Task: estimate the HSE06 hybrid DFT result for Ca4MnO5 in C2/m (temperature: 300) (remark: without scattering by spins).
Answer: lattice thermal conductivity along the most conductive direction at 300 K from the Boltzmann transport equation with HSE06 5.45 W m⁻¹ K⁻¹, orientation-averaged phonon thermal conductivity at 300 K excluding phonon-isotope scattering (BTE with the HSE06 hybrid functional) 4.62 W m⁻¹ K⁻¹, a-axis lattice thermal conductivity at 300 K (BTE, HSE06) 4.53 W m⁻¹ K⁻¹, lattice thermal conductivity along the b axis at 300 K from the Boltzmann transport equation with HSE06 5.45 W m⁻¹ K⁻¹ and c-axis κl at T = 300 K obtained by solving the BTE at the HSE06 level 4.30 W m⁻¹ K⁻¹

Q: What does r2SCAN+rVV10 give for Dy2(CN2)3 in C2/m (remark: 4f moments left out)?
A: The magnetic moment per atom is 0.00 μ_B/atom.

Task: estimate the HSE06 hybrid DFT result for ZnAlPSe in Pmm2.
Answer: Nv*K* for holes (HSE06) 2.8, hole mass mh along the lowest-mass direction with the HSE06 hybrid functional 0.21 m0, maximum effective mass of holes over all directions with the HSE06 hybrid functional 7.71 m0, smallest HSE06-calculated vertical energy distance from the hole band to the next band near the VB edge 0.15 eV, assured hole Fermi surface complexity factor (HSE06) 2.8 and assured hole density-of-states effective mass (HSE06) 0.94 m0

Task: estimate the strained cells' levels (r2SCAN, without spin-orbit coupling) result for SrSn2O3 in P2_1/c (temperature: 600, bands: hse06, carriers: holes, doping: 19).
Answer: hole deformation potential 3.4 eV